According to DFT (PBEsol), TaNbW2C2N2 in Pmm2 (3 + 3 superlattice) has a formation enthalpy of -0.77 eV/atom.